Calculated properties

Q: What does r2SCAN give for Ca1 In4 Ir1 [Pmma]?
A: The RMS Fermi velocity v<sub>F</sub>,rms is 7.36 10⁵ m/s, the plasma frequency along the a axis is 2.97 eV, the b-axis plasma frequency is 4.30 eV and the ω<sub>p</sub> (E ∥ c) is 3.20 eV.

Q: What does r2SCAN give for Bi2 Sc3 Se1 [Immm]?
A: The RMS Fermi velocity v<sub>F</sub>,rms is 4.90 10⁵ m/s, the plasma frequency along the a axis is 3.53 eV, the b-axis plasma frequency is 3.41 eV and the ω<sub>p</sub> (E ∥ c) is 2.79 eV.

Task: estimate the r2SCAN result for CaBeP [P63/mmc].
Answer: RMS Fermi velocity v<sub>F</sub>,rms 5.55 10⁵ m/s, plasma frequency along the a axis 4.36 eV, b-axis plasma frequency 4.36 eV and ω<sub>p</sub> (E ∥ c) 3.97 eV

Q: What does r2SCAN give for CaCu4In [F-43m]?
A: The RMS Fermi velocity v<sub>F</sub>,rms is 5.86 10⁵ m/s, the plasma frequency along the a axis is 5.19 eV, the b-axis plasma frequency is 5.19 eV and the ω<sub>p</sub> (E ∥ c) is 5.19 eV.

Q: What does r2SCAN give for Hf5 N3 Zr1 [C2/m]?
A: The RMS Fermi velocity v<sub>F</sub>,rms is 4.84 10⁵ m/s, the plasma frequency along the a axis is 4.18 eV, the b-axis plasma frequency is 3.06 eV and the ω<sub>p</sub> (E ∥ c) is 3.57 eV.

Q: What does r2SCAN give for Ag5 Al2 Mg1 [Immm]?
A: The RMS Fermi velocity v<sub>F</sub>,rms is 9.53 10⁵ m/s, the plasma frequency along the a axis is 7.19 eV, the b-axis plasma frequency is 6.31 eV and the ω<sub>p</sub> (E ∥ c) is 5.90 eV.

Task: estimate the r2SCAN result for N1 Ti4 [Cmmm].
Answer: RMS Fermi velocity v<sub>F</sub>,rms 2.87 10⁵ m/s, plasma frequency along the a axis 2.30 eV, b-axis plasma frequency 2.21 eV and ω<sub>p</sub> (E ∥ c) 3.45 eV

Q: What does r2SCAN give for Pd6 Zn1 Zr1 [P4/mmm]?
A: The RMS Fermi velocity v<sub>F</sub>,rms is 4.16 10⁵ m/s, the plasma frequency along the a axis is 3.79 eV, the b-axis plasma frequency is 3.79 eV and the ω<sub>p</sub> (E ∥ c) is 4.22 eV.

Task: estimate the r2SCAN result for Mg3 N4 Tc1 [Pmn2<sub>1</sub>].
Answer: RMS Fermi velocity v<sub>F</sub>,rms 0.65 10⁵ m/s, plasma frequency along the a axis 0.31 eV, b-axis plasma frequency 0.44 eV and ω<sub>p</sub> (E ∥ c) 0.62 eV

Task: estimate the r2SCAN result for Ca1 O6 Sb1 Sr2 [P2<sub>1</sub>/c].
Answer: RMS Fermi velocity v<sub>F</sub>,rms 0.76 10⁵ m/s, plasma frequency along the a axis 0.52 eV, b-axis plasma frequency 0.73 eV and ω<sub>p</sub> (E ∥ c) 0.50 eV

Q: What does r2SCAN give for Ti2Ge [P-62m]?
A: The RMS Fermi velocity v<sub>F</sub>,rms is 2.83 10⁵ m/s, the plasma frequency along the a axis is 1.57 eV, the b-axis plasma frequency is 1.57 eV and the ω<sub>p</sub> (E ∥ c) is 3.96 eV.

Q: What does r2SCAN give for N1 Sc3 Si1 [Cmcm]?
A: The RMS Fermi velocity v<sub>F</sub>,rms is 3.57 10⁵ m/s, the plasma frequency along the a axis is 5.19 eV, the b-axis plasma frequency is 2.23 eV and the ω<sub>p</sub> (E ∥ c) is 1.84 eV.

Task: estimate the r2SCAN result for In2 Ti3 [P4/m].
Answer: RMS Fermi velocity v<sub>F</sub>,rms 1.90 10⁵ m/s, plasma frequency along the a axis 1.49 eV, b-axis plasma frequency 1.49 eV and ω<sub>p</sub> (E ∥ c) 1.67 eV

Q: What does r2SCAN give for As1 S1 Y2 [R-3m]?
A: The RMS Fermi velocity v<sub>F</sub>,rms is 8.54 10⁵ m/s, the plasma frequency along the a axis is 4.82 eV, the b-axis plasma frequency is 4.82 eV and the ω<sub>p</sub> (E ∥ c) is 5.30 eV.

Task: estimate the r2SCAN result for Ag1 Sb2 Y1 [P4/nmm].
Answer: RMS Fermi velocity v<sub>F</sub>,rms 8.21 10⁵ m/s, plasma frequency along the a axis 5.33 eV, b-axis plasma frequency 5.33 eV and ω<sub>p</sub> (E ∥ c) 1.93 eV

Q: What does r2SCAN give for Ni5Ge [Cmme]?
A: The RMS Fermi velocity v<sub>F</sub>,rms is 1.67 10⁵ m/s, the plasma frequency along the a axis is 2.60 eV, the b-axis plasma frequency is 2.97 eV and the ω<sub>p</sub> (E ∥ c) is 1.98 eV.